First-principles data

1. rock-salt BaS (Fm-3m), La on Ba's site: r2SCAN+rVV10 with HSE06 band edges (1+/0) donor level above the valence band 3.08 eV, donor ionization energy (1+/0) 0.04 eV
2. silicon disulfide (P2_1/c, No. 14), silicon-site arsenic: HSE06 (1+/0) donor level above the valence band 1.82 eV, donor ionization energy (1+/0) 2.26 eV, acceptor ionization energy (0/1−) 2.17 eV, (0/1−) acceptor level below the conduction band 1.91 eV
3. Ba2ZnO3 (C2/c, No. 15), native zinc interstitial: HSE06 (remark: further charges may be stable) (2+/0) transition level above the valence band 3.00 eV, (2+/0) transition level below the conduction band 1.40 eV
4. Ba2WO3F4 (Cc, No. 9), native tungsten interstitial: HSE06 (remark: further charges may be stable) (3+/1+) transition level above the valence band 3.98 eV, (3+/1+) transition level below the conduction band 1.32 eV, (1+/0) donor level above the valence band 4.78 eV, donor ionization energy (1+/0) 0.51 eV